Computed values

MS2 gives Al2GaInO6 (space group #8) (remark: doubtful: it includes the strain energy of another functional's geometry) a formation enthalpy of -2.44 eV atom⁻¹.

MACE-MPA-0 (machine-learned potential) predicts that Al3N4Y (space group #65) has a formation enthalpy of -1.18 eV atom⁻¹.

DFT-PBEsol gives Co5Fe4Pt (space group #65) a formation enthalpy of 0.07 eV atom⁻¹.

DFT-PBEsol predicts that GeO4Si (space group #44) has a formation enthalpy of -2.22 eV atom⁻¹.